Task: estimate the harmonic transition-state theory on r²SCAN+rVV10//rev-vdW-DF2 result for the decomposition of surface-bound CHCHO to surface-bound C2H2 and oxygen adatom on Ir(111) (remark: the same calculation in rev-vdW-DF2 missed its lab check on barriers).
Answer: log₁₀ of the forward rate constant kf (s⁻¹) at 200 °C -2.1, log₁₀ of the forward rate constant kf (s⁻¹) at 300 °C 0.5, log₁₀ of the forward rate constant kf (s⁻¹) at 400 °C 2.4 and common logarithm of the rate constant of the back reaction in s⁻¹ per site, at 300 °C and unit coverages -1.0

Task: estimate the rev-vdW-DF2//r²SCAN+rVV10 result for the reaction OH* + AcOH → OAc* + H2O (AcOH = acetic acid) on non-crystalline HfO2 with 6.7 surface OH groups per square nanometer (1.19 nm² periodic slab model) (remark: r2SCAN+rVV10 missed its lab check on barriers; one patch of a glass that a learned potential made).
Answer: activation barrier from the adsorbed state 0.20 eV and transition-state energy relative to the separated reactants -0.94 eV

Task: estimate the optB88-vdW//rev-vdW-DF2 result for Ta(cyclo[CCHCHCHCH])(CO)4 adsorbed on Al-terminated Al3Ta(110) (remark: the same calculation in rev-vdW-DF2 missed its lab check).
Answer: formation energy relative to Ta(s), CH4(g), H2O(g) and H2(g) 11.28 eV

Task: estimate the harmonic transition-state theory on RPBE//rev-vdW-DF2 result for the reaction MoO2I2* + B* → MoO2I* + BI* on the Mo(110) surface (remark: a bond is so stretched that an adsorbate may be little more than its pieces).
Answer: common logarithm of the rate constant of the back reaction in s⁻¹ per site, at 300 °C and unit coverages 7.4

Task: estimate the r²SCAN result for an O atom (bonded to 2 In, 1 Ga and 1 Zn; 3.24 Å from the defect) at an O vacancy (charge +2; the missing O was bonded to 2 In and 1 Ga; nearest metals In at 2.2 Å, Ga at 2.5 Å, Zn at 3.2 Å, Zn at 3.3 Å and In at 3.3 Å) in a-InGaZnO (In:Ga:Zn = 5:1:6) (remark: not checked against measurements; a learned potential made the glass; includes a lasting rearrangement of the glass; without the cell's charged background, about 0.2 eV higher per unit of positive charge; with the core hole its sign may differ).
Answer: O 1s binding energy shift without final-state effects, relative to the O average in the defect-free film 0.10 eV and initial-state O 1s core-level shift (CLS) from the same atom's binding energy in the pristine structure -0.45 eV

Q: What does ωB97M-V/SMD//B3LYP-D4 give for the third intermediate in the aqueous cleavage of the Ge-Ge bond of Ge(OH)2-Ge on an edge of a ten-atom cage cut from germanium and capped with H, as on a (100) face (a cluster model of germanium) by HF (3 further explicit waters, etchant at 1 mol/L, associative path; at this point: with the bond broken and a new group on the center)?
A: The intrinsic atomic orbital partial charge on the central germanium atom is 1.38 e, the leaving-germanium IAO charge is -0.40 e and the Ge-F Wiberg bond order (new bond) is 0.64.

Task: estimate the ωB97M(2)//PBE0-D3(BJ) result for the gas-phase reaction PtBr4 → PtBr3 + Br (remark: not checked against measurements; the functionals disagree widely; a ground state's spin is unsure).
Answer: bond dissociation enthalpy, ΔH_298 147.3 kJ mol⁻¹

Q: What does HSE06 ΔSCF on r²SCAN+rVV10 geometries give for an O atom (in C4H13HfN2O; bonded to H and Hf; accepting an H bond from O) of the adsorbed product of the step O-Hf(C5H5)(NMe2)2* + H2O → O-Hf(NMe2)2(OH)* + CpH (earlier: HfCp(NMe2)3 binds at O-H and loses NMe2 as HNMe2) on α-cristobalite SiO2(101) surface with 4.9 single silanol groups per nm² (θ = 0.61 nm⁻²) (remark: not checked against measurements; the product may have lower forms)?
A: The EB(O 1s) − EB(O 1s of O bonded to 2 H in gas-phase H2O) is -2.43 eV.

Q: What does r²SCAN give for polar orthorhombic (Pca21) Hf0.5Zr0.5O2 with La on 18.8% of the cation sites and compensating vacancies on 4.69% of the O sites (zero stress, single Hf13Zr13La6O61 SQS, single domain, axis 1 ∥ long axis, axis 3 ∥ P (fluorite reference)) (remark: not checked against measurements; the polar phase is strongly distorted)?
A: The elastic tensor component C44 is 70 GPa, the elastic tensor component C55 is 59 GPa and the elastic tensor component C66 is 77 GPa.

Q: What does LDA on r²SCAN+rVV10 geometries give for an unsupported (111) nanosheet comprising 5 cationic layers of orthorhombic Pca21-ZrO2 (polar axis along c, 4 O per surface replaced by 2 F each, per 46 Å² cell) (remark: not checked against measurements; includes the effect of the field from its faces' net charge)?
A: The area-normalized excess energy ΔE/2A (average of both faces, relative to the crystal and free HF and H2O at 0 K) is -0.990 J m-2, the excess energy over the bulk monoclinic (P21/c) polymorph and free HF and H2O molecules at 0 K is -242.6 meV per cation and the reaction energy ΔEr of the pristine film with HF, releasing H2O, per O replaced by 2 F (negative if favourable) is -1.802 eV.

Q: What does r²SCAN give for hydrogen at a Σ7 (0001) twist boundary in hexagonal close-packed ruthenium (solute coverage of 0.75 nm⁻²) (remark: this method missed its lab check)?
A: The solute segregation energy from its most stable site in bulk Ru to the most favourable segregation site (negative for exothermic segregation) is -0.21 eV.

Task: estimate the HSE06 on r²SCAN geometries result for the metal with the most spin at an O vacancy (charge +1) in amorphous InGaZnO4 of low density (4.75 g/cm³) (remark: not checked against measurements; a learned potential made the glass; this method's Ga and In couplings were 30 to 70% too small in two measured radicals; the isotropic part lacks core polarization; such forms are almost never the stable ones).
Answer: isotropic ⁶⁹Ga hyperfine coupling (mean over 11 sites where that is Ga) 1531 MHz, isotropic ⁶⁹Ga hyperfine coupling (lowest of 11 sites where that is Ga) 940 MHz, isotropic ⁶⁹Ga hyperfine coupling (highest of 11 sites where that is Ga) 3039 MHz and scatter (1σ) of the isotropic ⁶⁹Ga hyperfine coupling (over 11 sites where that is Ga) 697 MHz